{"formula": "bare Ru(0001)", "case": "reaction HfCl4 → HfCl3* + Cl* at a full inhibitor layer of 1,3-diisopropylimidazol-2-ylidene (bound by IiPr → C9H15N2* + ½ H2; 1.9 per nm²), less one molecule per cell,, 1.57 nm² cell", "xc": "rev-vdW-DF2//r²SCAN+rVV10", "remark": "not checked against measurements", "E_TS relative to the separated reactants [eV]": -2.65, "energy barrier with respect to the adsorbed state [eV]": 0.09, "change in transition-state energy on inhibition, inhibited minus uninhibited, most favourable site on each surface [eV]": -0.33, "ΔE_rxn (separated reactants → adsorbed products) [eV]": -2.73}
{"formula": "bare W(110) surface", "case": "reaction ZrCp(NMe2)3 → C11H22N3Zr* + H* (by C-H scission; ZrCp(NMe2)3 = (cyclopentadienyl)tris(dimethylamido)zirconium) at a full inhibitor layer of (dimethylamino)trimethylsilane (bound by SiMe3(NMe2) → SiC5H14N* + ½ H2; 2.0 per nm²), 1.48 nm² cell", "xc": "rev-vdW-DF2//r²SCAN+rVV10", "remark": "not checked against measurements", "E_TS relative to the separated reactants [eV]": 0.96, "energy barrier with respect to the adsorbed state [eV]": 1.63, "change in transition-state energy on inhibition, inhibited minus uninhibited, most favourable site on each surface [eV]": 3.92}